First-principles data

Crystal	Space group	Case	Functional	Remark	Result
La2ZnCrO6	R-3	Sb substituting for Zn (SbZn), on 1 of 4 sublattice sites	r2SCAN	-	a-axis lattice constant 5.608 Å; lattice parameter c 13.42 Å; average distance from the impurity site to the 6 nearest atoms 1.974 Å; relative change in volume per atom 2.451 %
TeAsCl	P63mc	-	HSE06+D3(BJ)	-	theoretical band gap Eg 1.61 eV
SrNi2Sb2	P4/nmm	(100) surface, d_slab = 4.5 Å	r2SCAN	-	γ_surf 0.69 J/m²
In3Ga2AlSb6	P-4m2	-	r2SCAN	-	a-axis lattice constant 4.489 Å; lattice parameter c 19.07 Å
Cd4HgS2Se3	R3m	(11-20) surface, d_slab = 6.4 Å	r2SCAN	-	average nearest-neighbor distance 2.542 Å; film thickness measured between the outermost atomic centers 4.804 Å; separation of the closest pair of atoms 2.470 Å
Sr2IrPt3Ge4	P-4m2	neutral Ge interstitial (Ge_{i}), 30 atoms/cell	r2SCAN+SOC	-	N(E) within ~0.4 eV of EF 0.399 states/eV per atom
HfZrCoSi2	I-4m2	-	optB86b-vdW	-	N(E) within ~0.2 eV of EF 0.819 states/eV per atom; DOS spin polarization near EF 29.70 %; largest single-site spin moment (m_max) 0.743 μB
LaIrPtSi2	P4/nmm	(100) surface, d_slab = 6.3 Å	N12-SX	-	N(E) within ~0.2 eV of EF 0.403 states/eV per atom
RbCl2F	P4/mmm	(110) surface, 8.4 Å film	HSE06	-	ionization potential 7.28 eV
LaAuSn	F-43m	(110) surface, d_slab = 4.9 Å	PBEsol	-	γ_surf 1.07 J/m²
BaCuAlSi2	I-4m2	-	PET-MAD-S 1.6 (machine-learned potential)	-	minimum optical phonon frequency ω_min at the Γ point (imaginary modes negative) 60.96 cm⁻¹
tetragonal perovskite PbTiO3	-	Sb substituting for Pb (SbPb), on 1 of 8 sublattice sites	LDA	doubtful	cell spin magnetic moment 0.072 μB; largest single-site spin moment (m_max) 0.010 μB